formula, space group, case, experiment, theory, remark, enthalpy of formation [eV/atom]
Ni3Sn, P63/mmc, -, "formation enthalpy = -99.6 kJ/mol (LT, 298 K, nominal composition Ni0.74Sn0.26, tin solution calorimetry)", LDA, -, -0.2
CdI2-type VTe2, -, -, -, RPA@PBEsol, doubtful: it includes the strain energy of another functional's geometry, -0.4
hexagonal Mg4NiPdAl2, "P-6m2, no. 187", 3 + 3 superlattice, -, r2SCAN, -, -0.4
tetragonal YAuCd, "P4/mmm, no. 123", -, -, PET-OMat-S (machine-learned potential), -, -0.6